DFT results

zircon-type tantalum borate, temperature: 300, grain: 20 | DFT (r2SCAN) | c-axis phonon thermal conductivity κ<sub>ph</sub> at room temperature (Boltzmann transport equation, r²SCAN meta-GGA) 51.97 W/mK
Hf<sub>3</sub>TaBe<sub>4</sub>Ge<sub>4</sub>(01-12) slab (P-3m1) | DFT (r2SCAN) | surface energy γ 1.6 J/m²
Bi<sub>5</sub>V<sub>3</sub>O<sub>15</sub> (P1) | r2SCAN+U | average volume per atom 14 Å^3/atom
Sc<sub>4</sub>AsSe<sub>3</sub> (P6<sub>3</sub>/mmc) | DFT (r2SCAN) | average volume per atom 21 Å^3/atom
CaMgSe2 (R-3m) | r2SCAN+rVV10 | total magnetic moment per atom 0.0 μ_B/atom
Cu(CO)(PF₆) (P2₁3, #198), (110) face | r2SCAN+U+rVV10 | surface energy γ 0.1 J/m²
SrCu<sub>2</sub>Al(10-13) slab (P6<sub>3</sub>/mmc) | DFT (PBEsol) | E<sub>vac</sub> − E<sub>F</sub> 3.4 eV
Cu2AuTaTe4 (Pma2) | DFT (r2SCAN) | r2SCAN-calculated ε<sub>inf</sub> 9.19
W<sub>3</sub>Al(110) slab (Fm-3m) | DFT (r2SCAN) | surface energy γ 2.6 J/m²
ZnReN3 (R3c) | hybrid DFT (HSE06) | calculated smallest direct gap 2.30 eV
MoSi2 (Fddd) | DFT (r2SCAN) | heat of formation -0.4 eV atom⁻¹; vs experiment: MoSi2 (I4/mmm): formation enthalpy -31.48 kcal/mol (298 K)
barium arsenate (Ba<sub>3</sub>(AsO<sub>4</sub>)<sub>2</sub>) (R-3m), temperature: 300 | DFT (PBEsol) | phonon thermal conductivity κ<sub>ph</sub> in the best heat-conducting direction at room temperature (Boltzmann transport, PBEsol functional) 1.02 W/mK | PBEsol-BTE mean phonon thermal conductivity at room temperature neglecting phonon-isotope scattering 0.95 W/mK | 4ph share of the total scattering rate of heat-carrying phonons in a PBEsol phonon BTE calculation at room temperature 36.5 % | Λ<sub>50</sub> (PBEsol phonon BTE, 300 K) 2.3 nm | a-axis lattice thermal conductivity at room temperature (BTE, PBEsol) 0.91 W/mK | κ<sub>ph</sub>,b (300 K, PBEsol BTE) 0.91 W/mK
Sc<sub>3</sub>Hf<sub>4</sub>Ir<sub>4</sub>Pt<sub>3</sub>Sb<sub>7</sub> (R3m) | DFT (r2SCAN) | calculated density 11.48 g/cc | decomposition energy ΔE<sub>d</sub> (compound minus competing phases) 12 meV/atom | crystal binding energy relative to isolated atoms 5.95 eV atom⁻¹
BaLaZrTiN<sub>4</sub> (P4mm) | r2SCAN+rVV10 | average volume per atom 16 Å^3/atom
Hf<sub>3</sub>CO<sub>4</sub> (Cmcm) | DD-r2SCANH with spin-orbit coupling | calculated E<sub>g</sub> 3.9 eV
Bi<sub>4</sub>PtTe<sub>3</sub>(0001) slab (R3m) | r2SCAN+rVV10 | surface energy γ 0.3 J/m²